DFT results

At the DFT (r2SCAN) level, an H atom (neighbours Zn at 1.74 Å (which has 4 O), In at 1.98 Å (5 O), Zn at 2.10 Å (4 O); nearest O at 2.43 and 2.51 Å) at interstitial H (charge -1; as H on metal; nearest metals Zn at 1.7 Å, In at 2.0 Å, Zn at 2.1 Å, Ga at 2.7 Å and Ga at 3.4 Å) in amorphous InGaZnO4 (cooled at 270 K/ps) (remark: such values missed their lab check, which had only other elements; a learned potential made the glass; usually not the lowest form at this charge; the sign means little, as η is near 1) shows a nuclear quadrupole coupling constant C_Q of ²H of -0.034 MHz and a η (EFG) of 0.96.
At the DFT (r2SCAN) level, an H atom (neighbours In at 1.88 Å (which has 5 O), In at 2.05 Å (4 O); nearest O at 2.56 and 2.57 Å) at an O vacancy holding two H (charge 0; as two H on metals; the missing O was bonded to 2 In and 1 Ga; nearest metals Ga at 1.8 Å, In at 2.1 Å, In at 2.4 Å, Ga at 3.4 Å and Zn at 3.5 Å) in non-crystalline In–Ga–Zn oxide with [In]:[Ga]:[Zn] = 3:1:2 (remark: such values missed their lab check, which had only other elements; a learned potential made the glass) shows a nuclear quadrupole coupling constant C_Q of ²H of 0.036 MHz and a η (EFG) of 0.61.
According to LAK on r2SCAN geometries, an H atom (of a hydroxyl; nearest O at 0.976 and 1.83 Å; its O has Zn at 1.96 Å (which has 4 O), Zn at 2.03 Å (4 O), In at 2.46 Å (4 O)) at interstitial H (charge -1; as a hydroxyl; nearest metals Zn at 2.3 Å, Zn at 2.4 Å, Zn at 2.4 Å, Zn at 2.5 Å and In at 2.8 Å) in amorphous ternary oxide containing indium and zinc in a mole ratio of 1 to 5 (remark: such values missed their lab check, which had only other elements; a learned potential made the glass; it may ionize in a larger cell; metals trap two of the electrons, and in HSE06 such forms are almost never as stable as charge +1) has a nuclear quadrupole coupling constant C_Q of ²H of 0.256 MHz and a η (EFG) of 0.07.
At the HSE06 on r2SCAN geometries level, an H atom (neighbours Zn at 1.73 Å (which has 3 O), In at 2.14 Å (5 O), In at 2.23 Å (5 O); nearest O at 2.67 and 2.71 Å) at an O vacancy holding one H (charge +1; as H on metal; the missing O was bonded to 3 In and 1 Zn; nearest metals Zn at 2.0 Å, In at 2.2 Å, In at 2.2 Å, In at 2.7 Å and Zn at 3.3 Å) in amorphous In-Zn oxide (In:Zn = 1:1) (remark: such values missed their lab check, which had only other elements; a learned potential made the glass) shows a nuclear quadrupole coupling constant C_Q of ²H of 0.035 MHz and a η (EFG) of 0.58.
At the LAK on r2SCAN geometries level, an H atom (of a hydroxyl; nearest O at 0.971 and 2.51 Å; its O has In at 2.17 Å (which has 5 O), In at 2.20 Å (6 O), In at 2.31 Å (6 O)) at interstitial H (charge -1; as a hydroxyl; nearest metals In at 2.5 Å, In at 2.6 Å, In at 2.8 Å, In at 2.8 Å and Zn at 3.4 Å) in non-crystalline In–Ga–Zn oxide with [In]:[Ga]:[Zn] = 10:1:1 (remark: such values missed their lab check, which had only other elements; a learned potential made the glass; it may ionize in a larger cell; metals trap two of the electrons, and in HSE06 such forms are almost never as stable as charge +1) shows a nuclear quadrupole coupling constant C_Q of ²H of 0.286 MHz and a η (EFG) of 0.01.
According to LAK on r2SCAN geometries, an H atom (neighbours Zn at 1.68 Å (which has 3 O), In at 1.83 Å (4 O); nearest O at 2.25 and 2.56 Å) at interstitial H (charge -1; as H on metal; nearest metals Zn at 1.7 Å, In at 1.8 Å, Zn at 2.6 Å, Ga at 3.2 Å and Zn at 3.2 Å) in non-crystalline In–Ga–Zn oxide with [In]:[Ga]:[Zn] = 1:1:4 (remark: such values missed their lab check, which had only other elements; a learned potential made the glass; usually not the lowest form at this charge) has a nuclear quadrupole coupling constant C_Q of ²H of -0.044 MHz and a η (EFG) of 0.82.
According to DFT (r2SCAN), an H atom (of a hydroxyl; nearest O at 0.969 and 2.47 Å; its O has Ga at 1.92 Å (which has 5 O), In at 2.21 Å (6 O), In at 2.52 Å (6 O)) at interstitial H (charge +1; as a hydroxyl; nearest metals Ga at 2.4 Å, In at 2.6 Å, Ga at 2.9 Å, In at 3.0 Å and In at 3.2 Å) in amorphous In-Ga oxide (In:Ga = 1:1) (remark: such values missed their lab check, which had only other elements; a learned potential made the glass) has a nuclear quadrupole coupling constant C_Q of ²H of 0.290 MHz and a η (EFG) of 0.05.
According to HSE06 on r2SCAN geometries, an H atom (neighbours Zn at 1.64 Å (which has 4 O), Ga at 1.70 Å (3 O); nearest O at 2.50 and 2.50 Å) at an O vacancy holding one H (charge -1; as H on metal; the missing O was bonded to 2 Ga and 1 Zn; nearest metals Ga at 1.2 Å, Ga at 1.8 Å, Zn at 2.5 Å, Ga at 3.3 Å and Ga at 3.3 Å) in amorphous ternary oxide containing gallium and zinc in a mole ratio of 5 to 1 (remark: such values missed their lab check, which had only other elements; a learned potential made the glass; metals trap two of the electrons, and in HSE06 such forms are almost never as stable as charge +1) has a nuclear quadrupole coupling constant C_Q of ²H of 0.088 MHz and a η (EFG) of 0.18.
According to HSE06 on r2SCAN geometries, an H atom (of a hydroxyl; nearest O at 0.975 and 2.06 Å; its O has Zn at 2.12 Å (which has 4 O), In at 2.22 Å (6 O), In at 2.23 Å (5 O)) at interstitial H (charge +1; as a hydroxyl; nearest metals In at 2.5 Å, Zn at 2.6 Å, In at 2.8 Å, In at 2.8 Å and Zn at 2.8 Å) in non-crystalline In–Ga–Zn oxide with [In]:[Ga]:[Zn] = 3:1:1 (remark: such values missed their lab check, which had only other elements; a learned potential made the glass; includes a lasting rearrangement of the glass) has a nuclear quadrupole coupling constant C_Q of ²H of 0.272 MHz and a η (EFG) of 0.03.
According to HSE06 on r2SCAN geometries, an H atom (neighbours In at 1.87 Å (which has 4 O), In at 1.96 Å (4 O); nearest O at 2.71 and 2.84 Å) at an O vacancy holding two H (charge +2; as one H on metal and a hydroxyl; the missing O was bonded to 3 In and 1 Zn; nearest metals In at 2.1 Å, In at 2.1 Å, In at 2.6 Å, Zn at 2.7 Å and In at 3.6 Å) in non-crystalline In–Ga–Zn oxide with [In]:[Ga]:[Zn] = 5:1:3 (remark: such values missed their lab check, which had only other elements; a learned potential made the glass; includes a lasting rearrangement of the glass) has a nuclear quadrupole coupling constant C_Q of ²H of 0.066 MHz and a η (EFG) of 0.03.
At the DFT (r2SCAN) level, an H atom (of a hydroxyl; nearest O at 0.995 and 1.63 Å; its O has In at 2.08 Å (which has 6 O), In at 2.18 Å (5 O)) at interstitial H (charge -1; as a hydroxyl; nearest metals In at 2.5 Å, Ga at 2.5 Å, In at 2.6 Å, In at 2.6 Å and In at 2.9 Å) in amorphous ternary oxide containing indium and gallium in a mole ratio of 2 to 1 (remark: such values missed their lab check, which had only other elements; a learned potential made the glass; it may ionize in a larger cell; metals trap two of the electrons, and in HSE06 such forms are almost never as stable as charge +1; includes a lasting rearrangement of the glass) shows a nuclear quadrupole coupling constant C_Q of ²H of 0.195 MHz and a η (EFG) of 0.10.
At the DFT (r2SCAN) level, an H atom (neighbours Ga at 1.79 Å (which has 3 O), In at 1.79 Å (5 O); nearest O at 2.50 and 2.50 Å) at an O vacancy holding one H (charge -1; as H on metal; the missing O was bonded to 2 In and 1 Ga; nearest metals Ga at 1.5 Å, In at 2.0 Å, In at 2.4 Å, Ga at 3.0 Å and Ga at 3.4 Å) in amorphous ternary oxide containing indium and gallium in a mole ratio of 1 to 2 (remark: such values missed their lab check, which had only other elements; a learned potential made the glass; metals trap two of the electrons, and in HSE06 such forms are almost never as stable as charge +1) shows a nuclear quadrupole coupling constant C_Q of ²H of 0.083 MHz and a η (EFG) of 0.03.
According to LAK on r2SCAN geometries, an H atom (neighbours In at 1.86 Å (which has 5 O), In at 1.99 Å (5 O); nearest O at 2.59 and 2.77 Å) at interstitial H (charge -1; as H on metal; nearest metals In at 1.9 Å, In at 2.0 Å, Zn at 2.8 Å, In at 2.9 Å and Ga at 3.2 Å) in non-crystalline In–Ga–Zn oxide with [In]:[Ga]:[Zn] = 1:4:1 (remark: such values missed their lab check, which had only other elements; a learned potential made the glass; usually not the lowest form at this charge) has a nuclear quadrupole coupling constant C_Q of ²H of 0.050 MHz and a η (EFG) of 0.43.
According to DFT (r2SCAN), an H atom (neighbours In at 1.81 Å (which has 5 O), Zn at 1.99 Å (4 O); nearest O at 2.52 and 2.71 Å; H at 2.16 Å) at an O vacancy holding two H (charge 0; as two H on metals; the missing O was bonded to 3 In and 1 Zn; nearest metals Zn at 2.1 Å, In at 2.2 Å, In at 2.3 Å, In at 2.5 Å and Zn at 3.1 Å) in amorphous In-Ga-Zn oxide (In:Ga:Zn = 4:2:3) (remark: such values missed their lab check, which had only other elements; a learned potential made the glass) has a nuclear quadrupole coupling constant C_Q of ²H of 0.056 MHz and a η (EFG) of 0.07.
According to HSE06 on r2SCAN geometries, an H atom (neighbours Zn at 1.70 Å (which has 3 O), Ga at 1.99 Å (2 O), In at 2.14 Å (5 O); nearest O at 2.69 and 2.88 Å) at an O vacancy holding one H (charge -1; as H on metal; the missing O was bonded to 1 In, 1 Ga and 1 Zn; nearest metals Zn at 1.9 Å, In at 2.2 Å, Ga at 2.4 Å, Ga at 3.0 Å and Ga at 3.4 Å) in amorphous In-Ga-Zn oxide (In:Ga:Zn = 2:1:1) (remark: such values missed their lab check, which had only other elements; a learned potential made the glass; metals trap two of the electrons, and in HSE06 such forms are almost never as stable as charge +1; includes a lasting rearrangement of the glass) has a nuclear quadrupole coupling constant C_Q of ²H of 0.039 MHz and a η (EFG) of 0.83.
According to DFT (r2SCAN), an H atom (of a hydroxyl; nearest O at 0.981 and 1.90 Å; its O has Ga at 1.95 Å (which has 4 O), Zn at 2.01 Å (4 O), In at 2.35 Å (5 O)) at interstitial H (charge +1; as a hydroxyl; nearest metals Ga at 2.5 Å, Zn at 2.6 Å, Zn at 2.6 Å, Ga at 2.7 Å and In at 2.7 Å) in non-crystalline In–Ga–Zn oxide with [In]:[Ga]:[Zn] = 1:1:2 (remark: such values missed their lab check, which had only other elements; a learned potential made the glass) has a nuclear quadrupole coupling constant C_Q of ²H of 0.243 MHz and a η (EFG) of 0.04.